## isolated neutral V–Pt atom pair, lowest-lying state found, taken as positive with the positive pole at Pt
scalar-relativistic r2SCAN results
permanent dipole moment (PDM) at R = 0.3 Å: -0.01 D
permanent dipole moment (PDM) at R = 0.35 Å: 0.52 D
permanent dipole moment (PDM) at R = 0.4 Å: -1.64 D
permanent dipole moment (PDM) at R = 0.45 Å: 1.52 D
permanent dipole moment (PDM) at R = 0.5 Å: -1.36 D
permanent dipole moment (PDM) at R = 0.6 Å: -3.60 D

## LiSr2Ge3 [Pnnm], r2SCAN structure, axes c < a < b
LAK results
G/A (ballistic) across (111): 0.234 ×10¹⁵ S/m²

## orthorhombic (Pca2_1) Hf0.5Zr0.5O2(001) ferroelectric capacitor with W(110) electrodes at zero bias, 8 cation planes thick, ordered alloy, bcc W strained to fit the film, abrupt single-domain model, polarization counted from cubic fluorite, with Ti in place of all the outermost cations at its top interface, polarized away from the top interface, planes counted from the interface that the polarization points away from
r2SCAN+rVV10 results
remark: not checked against measurements
mean Bader charge per cation in cation plane 7: 2.66 e
mean Bader charge per cation in cation plane 8: 2.29 e

## bare (111) face of copper, (diisopropylamino)silane adsorbed on a full inhibitor layer of aniline (bound by aniline → C6H6N* + ½ H2; 5.4 per nm²), less one molecule per cell,, at a gas pressure of 10 Pa, in a 1.48 nm² simulation cell
transition-state theory on optB88-vdW//r2SCAN+rVV10 results
remark: not checked against measurements; with estimated vibrations
lg θeq for molecular adsorption at 250 °C, with no reactions considered: -8.9

## initially clean amorphous InGaZnO4 after adsorption of 0.9 HCl/nm², in-plane supercell area: 1.16 nm2
r2SCAN+rVV10 results
remark: from a provisional projection; one patch of a glass that a learned potential made
average Cl–Zn ICOHP of added Cl bonded to 2 Zn: -1.65 eV
mean ICOBI per Cl–Zn bond, added Cl with 2 Zn neighbours: 0.25

## gas-phase reaction e + SF4Cl → SF3Cl + F⁺ + 2e
PBE0-D3(BJ)//ωB97X-D3(BJ) results
remark: not checked against measurements
thermodynamic threshold (T = 0 K): 19.39 eV

## amorphous HfO2 with 6.7×10¹⁴ OH/cm², reaction Hf(NMe2)4 → HfC8H24N4(H)* (in which the surface's O-H bond parts, with what it took from the surface in brackets; Hf(NMe2)4 = tetrakis(dimethylamido)hafnium) at a full inhibitor layer of pyrrole (bound by pyrrole + OH* → C4H4N* + H2O; 3.3 per nm²), at a gas pressure of 10 Pa, in a 1.19 nm² simulation cell
transition-state theory on rev-vdW-DF2//r2SCAN+rVV10 results
remark: not checked against measurements; from a constrained structure, not a true saddle; one patch of a glass that a learned potential made; the top may be a constrained point on the way into the layer; with estimated vibrations
Arrhenius activation energy of the reaction from the adsorbed state at 250 °C: 0.48 eV
lg(k/s⁻¹) for the reaction starting from the adsorbed state, 250 °C: 3.1
log10(k_−1/s⁻¹) for the reverse step at 250 °C: 3.0
log10 of the forward rate per site in s⁻¹ at 250 °C, ignoring the reverse reaction: -5.0

## bare (0001) face of ruthenium, reaction benzaldehyde → C7H5O* + H* (by C-H scission), 1.01 nm² periodic slab model
rev-vdW-DF2//r2SCAN+rVV10 results
remark: not checked against measurements
reaction energy from the separated reactants to the adsorbed products: -3.39 eV

## bare Cu2O(111), ordered monolayer of the thiol C11H22S (R-SH → RS* + H*, R = undec-10-enyl, H* on a surface anion), 4.84 molecules per nm², 3 per cell
r2SCAN+rVV10 on rev-vdW-DF2 geometries results
remark: this kind of calculation missed its lab check; such changes were mostly too negative; a non-stoichiometric surface may be more stable; the molecules pull a cation off the surface, and may etch it
surface-dipole contribution to the work function change on coating (vacuum-level step, no band bending): -1.01 eV

## diamond cubic Si [Fd-3m], Ni on Si's site, charge -1, spin 1/2, about Cs symmetry
HSE06 results
remark: not the lowest state that a search found; the ground state is unsure
net spin magnetization summed over all Ni sites: 0.58 electrons
net spin magnetization summed over all Si sites: 0.42 electrons

## deprotonation of aqueous [Ru(C2H8N2)(H2O)4]³⁺ to give [Ru(C2H8N2)(OH)(H2O)3]²⁺ and H⁺, ligand, in any protonation state: ethylenediamine
ωB97M-V/SMD//B3LYP-D4 with 12 explicit outer waters results
remark: this method missed its lab check; the method's mean absolute error on like measurements is 1.6 log units
dissociation constant (pKa, 25 °C): 0.8
standard reaction Gibbs energy at 25 °C: 4.6 kJ/mol

## gas-phase ion-pair formation e⁻ + SiMe3(dmae) → SiMe3⁻ + dmae⁺ (rearranged) + e⁻, dmae: 2-dimethylaminoethoxo
r2SCAN-D4//ωB97X-D3(BJ) results
remark: not checked against measurements
thermodynamic threshold (T = 0 K): 9.04 eV